According to r2SCAN with spin–orbit coupling, Ag2PdF6 [P-31m] has a magnitude of the valence-band spin splitting of 0.00 meV, a coefficient α of the SOC-induced valence-band spin splitting of 0.00 eV Å, a conduction-band spin splitting of 0.00 meV and a spin-splitting strength α in the conduction band of 0.00 eV Å.
According to r2SCAN with spin–orbit coupling, C8H8AgN3O3 [P-1] has a magnitude of the valence-band spin splitting of 0.00 meV, a coefficient α of the SOC-induced valence-band spin splitting of 0.00 eV Å, a conduction-band spin splitting of 0.00 meV and a spin-splitting strength α in the conduction band of 0.00 eV Å.
At the r2SCAN with spin–orbit coupling level, Na4PoS [I41/amd, no. 141] shows a magnitude of the valence-band spin splitting of 0.00 meV, a coefficient α of the SOC-induced valence-band spin splitting of 0.00 eV Å, a conduction-band spin splitting of 0.00 meV and a spin-splitting strength α in the conduction band of 0.00 eV Å.
According to r2SCAN with spin–orbit coupling, Fr5AgO2Se [P4/mmm, no. 123] has a magnitude of the valence-band spin splitting of 0.00 meV, a coefficient α of the SOC-induced valence-band spin splitting of 0.00 eV Å, a conduction-band spin splitting of 0.00 meV and a spin-splitting strength α in the conduction band of 0.00 eV Å.
At the r2SCAN with spin–orbit coupling level, YNbO4 [P2/c] shows a magnitude of the valence-band spin splitting of 0.00 meV, a coefficient α of the SOC-induced valence-band spin splitting of 0.00 eV Å, a conduction-band spin splitting of 0.00 meV and a spin-splitting strength α in the conduction band of 0.00 eV Å.
According to r2SCAN with spin–orbit coupling, monoclinic SrAl2O4 has a magnitude of the valence-band spin splitting of 0.00 meV and a conduction-band spin splitting of 0.00 meV.
According to r2SCAN with spin–orbit coupling, Na4Ra3P4 [Immm] has a magnitude of the valence-band spin splitting of 0.00 meV, a coefficient α of the SOC-induced valence-band spin splitting of 0.00 eV Å, a conduction-band spin splitting of 0.00 meV and a spin-splitting strength α in the conduction band of 0.00 eV Å.
At the r2SCAN with spin–orbit coupling level, LaZrF7 [P21, no. 4] shows a magnitude of the valence-band spin splitting of 1 meV and a conduction-band spin splitting of 6 meV.
At the r2SCAN with spin–orbit coupling level, Ag3InF6 [R-3c] shows a magnitude of the valence-band spin splitting of 0.00 meV, a coefficient α of the SOC-induced valence-band spin splitting of 0.00 eV Å, a conduction-band spin splitting of 0.00 meV and a spin-splitting strength α in the conduction band of 0.00 eV Å.
According to r2SCAN with spin–orbit coupling, C16H14Cu2I2S2 [P-1, no. 2] has a magnitude of the valence-band spin splitting of 0.00 meV, a coefficient α of the SOC-induced valence-band spin splitting of 0.00 eV Å, a conduction-band spin splitting of 0.00 meV and a spin-splitting strength α in the conduction band of 0.00 eV Å.
According to r2SCAN with spin–orbit coupling, Rb2Bi2(SeO3)3F2 [Cm] has a magnitude of the valence-band spin splitting of 0.00 meV, a coefficient α of the SOC-induced valence-band spin splitting of 0.05 eV Å, a conduction-band spin splitting of 130 meV and a spin-splitting strength α in the conduction band of 0.69 eV Å.
At the r2SCAN with spin–orbit coupling level, SbH3SO4F6 [P-1, no. 2] shows a magnitude of the valence-band spin splitting of 0.00 meV, a coefficient α of the SOC-induced valence-band spin splitting of 0.00 eV Å, a conduction-band spin splitting of 0.00 meV and a spin-splitting strength α in the conduction band of 0.00 eV Å.
According to r2SCAN with spin–orbit coupling, TlCu2ICl2 [P21/m, no. 11] has a magnitude of the valence-band spin splitting of 0.00 meV, a coefficient α of the SOC-induced valence-band spin splitting of 0.00 eV Å, a conduction-band spin splitting of 0.00 meV and a spin-splitting strength α in the conduction band of 0.00 eV Å.
At the r2SCAN with spin–orbit coupling level, Tl4Sb2O5 [Cm, no. 8] shows a magnitude of the valence-band spin splitting of 5 meV, a coefficient α of the SOC-induced valence-band spin splitting of 0.10 eV Å, a conduction-band spin splitting of 0.00 meV and a spin-splitting strength α in the conduction band of 0.08 eV Å.
According to r2SCAN with spin–orbit coupling, LaC2BrO6 [C2/c, no. 15] has a magnitude of the valence-band spin splitting of 0.00 meV, a coefficient α of the SOC-induced valence-band spin splitting of 0.00 eV Å, a conduction-band spin splitting of 0.00 meV and a spin-splitting strength α in the conduction band of 0.00 eV Å.
At the r2SCAN with spin–orbit coupling level, Sr4O3F2 [C2/m, no. 12] shows a magnitude of the valence-band spin splitting of 0.00 meV, a coefficient α of the SOC-induced valence-band spin splitting of 0.00 eV Å, a conduction-band spin splitting of 0.00 meV and a spin-splitting strength α in the conduction band of 0.00 eV Å.
According to r2SCAN with spin–orbit coupling, Tl2SrNb2O7 [C2/m, no. 12] has a magnitude of the valence-band spin splitting of 0.00 meV, a coefficient α of the SOC-induced valence-band spin splitting of 0.00 eV Å, a conduction-band spin splitting of 0.00 meV and a spin-splitting strength α in the conduction band of 0.00 eV Å.
According to r2SCAN with spin–orbit coupling, LiGaTeS [Cc, no. 9] has a magnitude of the valence-band spin splitting of 13 meV, a coefficient α of the SOC-induced valence-band spin splitting of 0.26 eV Å, a conduction-band spin splitting of 35 meV and a spin-splitting strength α in the conduction band of 0.58 eV Å.
At the r2SCAN with spin–orbit coupling level, Ba3Sb2O [Pbam, no. 55] shows a magnitude of the valence-band spin splitting of 0.00 meV, a coefficient α of the SOC-induced valence-band spin splitting of 0.00 eV Å, a conduction-band spin splitting of 0.00 meV and a spin-splitting strength α in the conduction band of 0.00 eV Å.
At the r2SCAN with spin–orbit coupling level, Tl2AgNbS4 [Fddd, no. 70] shows a magnitude of the valence-band spin splitting of 0.00 meV, a coefficient α of the SOC-induced valence-band spin splitting of 0.00 eV Å, a conduction-band spin splitting of 0.00 meV and a spin-splitting strength α in the conduction band of 0.00 eV Å.
At the r2SCAN with spin–orbit coupling level, K2AsTe2 [Pnma, no. 62] shows a magnitude of the valence-band spin splitting of 0.00 meV, a coefficient α of the SOC-induced valence-band spin splitting of 0.00 eV Å, a conduction-band spin splitting of 0.00 meV and a spin-splitting strength α in the conduction band of 0.00 eV Å.
At the r2SCAN with spin–orbit coupling level, C16H19BrO3 [P-1, no. 2] shows a magnitude of the valence-band spin splitting of 0.00 meV, a coefficient α of the SOC-induced valence-band spin splitting of 0.00 eV Å, a conduction-band spin splitting of 0.00 meV and a spin-splitting strength α in the conduction band of 0.00 eV Å.
According to r2SCAN with spin–orbit coupling, Tl3Bi(PO4)2 [P-3m1, no. 164] has a magnitude of the valence-band spin splitting of 0.00 meV, a coefficient α of the SOC-induced valence-band spin splitting of 0.00 eV Å, a conduction-band spin splitting of 0.00 meV and a spin-splitting strength α in the conduction band of 0.00 eV Å.
At the r2SCAN with spin–orbit coupling level, Cs2PbHg2Te4 [C2/m, no. 12] shows a magnitude of the valence-band spin splitting of 0.00 meV, a coefficient α of the SOC-induced valence-band spin splitting of 0.00 eV Å, a conduction-band spin splitting of 0.00 meV and a spin-splitting strength α in the conduction band of 0.00 eV Å.